Formula	Space group	Case	observed	Theory	Remark	Result
ScGa2	Imma, no. 74	-	-	r2SCAN meta-GGA	-	mean Bader charge (Sc) 1.45 e; mean Bader charge (Ga) -0.72 e
VMoO5	P4/n, no. 85	-	optical gap 0.9 eV (direct allowed plot, lower of two edges, photoacoustic spectroscopy)	HSE06 hybrid DFT	-	theoretical band gap 3.15 eV
Rb2AcSbTe4	P2/m, no. 10	-	-	r2SCAN+rVV10	-	mean electron mass 0.28 m_e
Ba2Pd6AuSb	C2/m	-	-	r2SCAN meta-GGA	-	mean Bader charge (Ba) 1.35 e; mean Bader charge (Pd) -0.40 e; mean Bader charge (Au) -0.56 e; mean Bader charge (Sb) 0.27 e
Cs5Nb2S4Cl9	Immm, no. 71	-	-	r2SCAN+rVV10	-	gap slope with pressure -89.6 meV/GPa; theoretical gap slope with log volume 1.65 eV; theoretical least direct gap slope with log volume 1.65 eV; hydrostatic bulk modulus 18.5 GPa
Li2CeNpSe4	P2/m, no. 10	-	-	r2SCAN meta-GGA	-	site moments (Ce) 1.04 μB; site moments (Np) 3.71 μB
Cu3In	I4/mmm, no. 139	-	-	r2SCAN meta-GGA	-	interband ε2 (3 eV) 11; interband ε2 (5 eV) 6.8
RbKFe2Cl8	C2/m, no. 12	-	-	r2SCAN+U+rVV10	-	field gradient Vzz (Rb) -4.38 ×10²¹ V/m²; field gradient's asymmetry (Rb) 0.57; quadrupole coupling size (Rb) 14.1 MHz; highest NQR line (Rb) 7.43 MHz; field gradient Vzz (K) -1.77 ×10²¹ V/m²; field gradient's asymmetry (K) 0.39
SrCaSi3	Cmcm, no. 63	-	-	r2SCAN meta-GGA	-	nearest neighbours (Si–Si) 2.34 Å; nearest neighbours (Ca–Si) 3.05 Å; nearest neighbours (Sr–Si) 3.29 Å
EuAg	Pnma, no. 62	Mössbauer hyperfine parameters of 151Eu	-	r2SCAN meta-GGA	-	isomer shift against EuF3 (Eu) -7.3 mm/s; quadrupole coupling (Eu) 7.15 mm/s; field gradient Vzz (Eu) 5.69 ×10²¹ V/m²; field gradient's asymmetry (Eu) 0.62
TaCrCo	Imma, no. 74	-	-	r2SCAN meta-GGA	-	net moment 0.00 μB/atom
CaBi4	C2/c, no. 15	-	-	r2SCAN+rVV10	-	permittivity at 633 nm (ε1) -6.2; permittivity at 633 nm (ε2) 30
Mg2NiO3	C2/m, no. 12	-	-	r2SCAN+U	-	elastic constant (C46) -7.6 GPa
ordered MgSe0.8S0.2	Immm, no. 71	-	-	r2SCAN meta-GGA	-	distance to the next valence band 0.08 eV
YSc5Rh6	Cmmm, no. 65	-	-	r2SCAN meta-GGA	metallic, and in good metals electrons carry most of the heat	bulk over shear modulus 2.63; longitudinal sound speed 5.35 km/s; transverse sound speed 2.69 km/s; mean sound speed 3.01 km/s; Debye temperature 348 K; minimum lattice thermal conductivity 0.90 W/(m K)
Ba2GaAsTe5	Cmc21, no. 36	-	-	r2SCAN+rVV10	-	mean Bader charge (Ba) 1.39 e; mean Bader charge (Ga) 0.69 e; mean Bader charge (As) 0.29 e; mean Bader charge (Te) -0.75 e